{"compound": "gas-phase reaction Ta(NMe2)5 + HF → TaF(NMe2)4 + HNMe2", "method": "ωB97M-V//PBE0-D3(BJ)", "remark": "not checked against measurements; the reactants first form a complex; the barrier from the reactants' complex may be much higher", "enthalpy of activation at 298 K (one step, relative to separated reactants) [kJ mol⁻¹]": -38.2, "Gibbs free energy of activation at 298 K and 1 bar (one step, relative to separated reactants) [kJ mol⁻¹]": 4, "Gibbs free energy of activation at 500 K and 1 bar (one step, relative to separated reactants) [kJ mol⁻¹]": 34, "Gibbs free energy of activation at 700 K and 1 bar (one step, relative to separated reactants) [kJ mol⁻¹]": 64}
{"compound": "Cl in place of one Mo atom 1.2 Å below the Si-terminated hexagonal MoSi2(10-11) surface", "system": "Cl relaxes off the site", "method": "rev-vdW-DF2", "remark": "this method missed its lab check on pure metals; metastable, as the impurity lies lower away from the site; reference state: a host atom moved far off its site", "segregation energy relative to the equivalent site 4.6 Å below the surface (negative if this site is favored) [eV]": -3.86}
{"compound": "amorphous In-Zn-O with In:Zn = 2:1", "system": "Zn atom (bonded to 5 O at 1.98 to 2.17 Å), sample 1, generated by quenching, no defect introduced", "method": "r²SCAN with semicore states", "remark": "such values missed their lab check; a learned potential made the glass", "⁶⁷Zn quadrupolar coupling constant C_Q [MHz]": 26.9}
{"compound": "ZrO2(-111) (monoclinic, fluorinated surface, 18.0 F/nm²)", "system": "reaction ZrCl4* → Zr vacancy + ZrCl4(g) at a top Zr atom (originally bonded to already come out onto the surface, 6.4 Å from its site, and has 6 F), rebuilt surface structure, A_cell = 1.33 nm²", "method": "RPBE//r²SCAN+rVV10", "remark": "not checked against measurements; a state may be metastable; the surface has many rebuilt forms, and lower ones may exist; the surface is metastable, as it has a lower form", "desorption energy of the volatile etch product [eV]": 0.01}
{"compound": "Ti on Hf's site in free-standing monolayer 1T-HfS2", "method": "r²SCAN+rVV10 + SOC", "remark": "such values missed their lab check", "double acceptor level (2-/-) above E_v [eV]": 2.08, "double acceptor level (2-/-) below E_c [eV]": -0.52, "(-1/-2) charge transition level relative to the vacuum level [eV]": -4.56}
{"compound": "silicon-I", "system": "iron-hydrogen pair (Fe(i)–H(i)), charge 0, spin 3/2, about Cs symmetry, nucleus: Si with 3 Si at 2.36 to 2.42 Å and 1 Fe at 2.44 Å, 2.44 Å from the atom with the most spin", "method": "PBEsol on HSE06 geometries", "atomic spin population (Voronoi partitioning) [electrons]": 0.118}
{"compound": "amorphous oxide with a metal composition of In:Ga:Zn = 1:2:1", "system": "O atom (bonded to 4 Zn; 2.68 Å from the defect) at interstitial H (charge +1; as a hydroxyl; nearest metals Zn at 2.4 Å, Zn at 2.5 Å, Zn at 2.7 Å, Ga at 3.1 Å and Ga at 3.1 Å)", "method": "r2SCAN meta-GGA", "remark": "not checked against measurements; a learned potential made the glass; without the cell's charged background, about 0.2 eV higher per unit of positive charge; with the core hole its sign may differ", "initial-state ΔBE(O 1s) vs. the O mean in the defect-free film [eV]": 0.19, "initial-state O 1s core-level binding energy shift relative to the same atom in the defect-free structure [eV]": 0.08}
{"compound": "ZnCl adsorbed on Rh(111) precovered with 11.9 Zn per nm²", "system": "1.01 nm² cell", "method": "r²SCAN+rVV10//rev-vdW-DF2", "remark": "the same calculation in rev-vdW-DF2 missed its lab check on clean surfaces; the surface itself rearranges; the slab's lower magnetic state isn't used", "formation energy E_f with respect to solid zinc and gaseous HCl and H2 [eV]": -2.63, "change in E_ads with respect to the pristine surface (positive = less strongly bound) [eV]": -0.87}
{"compound": "diamond-cubic germanium", "space_group": "Fd-3m, no. 227", "system": "palladium substitutional (Pd(Ge)), charge-neutral", "method": "r2SCAN meta-GGA", "remark": "rough, as its electronic state depends on the k-points; rough, as its distortion may be an artifact of one k-point", "d_NN(Pd–Ge) [Å]": 2.39, "d(Pd–Ge) for the 2nd closest Ge atom [Å]": 2.39, "palladium–germanium separation for the 3rd to 4th closest neighbouring germanium atoms [Å]": 2.41}
{"compound": "dissociation of adsorbed N(CH3)2 into adsorbed CH3NCH2 and H on the Ni/Si-terminated NiSi(111) surface", "method": "RPBE//rev-vdW-DF2", "intrinsic activation energy of the surface step, from the adsorbed reactant [eV]": 1.03}
{"compound": "gas-phase dissociation TeCl(OEt) → Te(OEt) + Cl", "method": "B2GP-PLYP-D3(BJ)//ωB97X-D3(BJ)", "remark": "not checked against measurements", "bond dissociation energy at 0 K [eV]": 2.69}
{"compound": "a-Al2O3 (7.2 OH/nm²)", "system": "F atom (bonded to C, and to Al of the surface) of intact adsorbed CH3F, coverage 0.90 × 10¹⁴ cm⁻²", "method": "PBEsol ΔSCF on r²SCAN+rVV10 geometries", "remark": "not checked against measurements; one small patch, and a learned potential made the glass; the surface is metastable, as it has a lower form", "ΔBE(F 1s) vs. F bonded to C in CH3F(g) [eV]": 0.32}